First-principles data

wurtzite AlN, defect pair of a boron substitutional on aluminum and a lithium substitutional on aluminum, charge -2, atom: B with 4 N at 1.54 to 1.74 Å, part of the defect
functional: HSE06 ΔSCF on r2SCAN geometries
remark: such values missed their lab check, which had only other elements
B 1s core-level shift with respect to B_Al in the 0 charge state: -1.22 eV

a-InGaZnO₄ obtained at a quenching rate of 270 K ps⁻¹, H atom (neighbours In at 1.88 Å (which has 5 O), Ga at 2.08 Å (3 O), In at 2.32 Å (3 O); nearest O at 2.72 and 2.74 Å) at an O vacancy holding one H (charge 0; as H on metal; the missing O was bonded to 2 In and 1 Ga; nearest metals In at 2.0 Å, In at 2.1 Å, Ga at 2.2 Å, Ga at 3.4 Å and In at 3.5 Å)
functional: LAK on r2SCAN geometries
remark: not checked against measurements; a learned potential made the glass; the structure isn't a minimum in HSE06; this form is never the stable one in HSE06
Fermi contact term of the ¹H hyperfine interaction: 159 MHz
smallest-magnitude principal value of the ¹H hyperfine tensor: 152 MHz
intermediate-magnitude principal value of the ¹H hyperfine tensor: 152 MHz
principal ¹H hyperfine coupling constant of greatest magnitude: 173 MHz

N on O's site with added H near the interface of amorphous Al2O3 on amorphous InGaZnO4, 2.5 Å into the amorphous InGaZnO4 from interface 1
functional: HISS
remark: one site in one model; a metastable level in HSE06; the glass itself may hold the carrier; the passivant doesn't stay bonded at the defect; includes a wider rearrangement of the stack; an unsure charge correction; the same calculation in HSE06 missed its lab check
(+5/+4) charge transition level above the a-InGaZnO₄ VBM: 3.50 eV

2×1-reconstructed, hydrogen-passivated silicon (001) surface under −3.0% epitaxial strain, neutral Bi atom on Si's site, in-plane supercell area of 2.22 nm²
functional: rev-vdW-DF2//r2SCAN+rVV10
remark: r2SCAN+rVV10 missed its lab check; a state is metallic, and so sensitive to the k-mesh
segregation energy from the ninth atomic layer to the top atomic layer, with that site's H gone to the gas as ½ H2 (negative if favourable): -1.84 eV